First-principles data

- monoclinic HgBeO2 (P2_1, #4): r2SCAN+rVV10 volume 12.2 Å³ per atom
- LaHfNbO5 (R-3m): r2SCAN volume 14.1 Å³ per atom
- monoclinic BaMgVF6 (P2_1, #4): r2SCAN+U formation energy -3.62 eV per atom
- orthorhombic Zn2GaMoN4 (Pmn2_1, #31): r2SCAN largest atomic moment 0.45 μB, magnetisation 0.00 T, lead of parallel spins over the best other order -1 meV per magnetic atom